With r2SCAN meta-GGA, we obtain for Sc5Al (P2_1/m, #11) a maximum magnetic moment on an individual atom of 0.39 μ_B, a saturation magnetization of 0.20 T, a modulus of the electron spin polarization P(EF) of 6 % and an energy of the lowest non-ferromagnetic order relative to the ferromagnetic state of 4 meV per magnetic atom.
Calculations on LiBeP(001) (P4/nmm, #129) with r2SCAN meta-GGA yield an ionisation energy of 3.22 eV.
Calculations on Ca3CoRhO6 (R-3c) with HSE06 hybrid DFT yield a calculated Eg of 1.27 eV.
With r2SCAN meta-GGA, we obtain for Ba4InSbO8 (Cmmm, #65) a net magnetization of 0.00 μ_B/atom.